Computed values

r2SCAN molecular dynamics predicts that one impact of a neutral 5 eV F atom on fluorinated monoclinic HfO2(-111), with 18.3 F per nm² (incident along the normal, on a line that passes 1.14 Å from F 1.0 Å above the top and 1.30 Å from Hf 0.5 Å below the top, slab at 0 K) (remark: the total energy wasn't well conserved; one trajectory, not a mean) has a max. recoil KE of any O slab atom of 1.41 eV, a max. recoil KE of any Hf slab atom of 0.24 eV and a max. recoil KE of any F slab atom of 1.37 eV.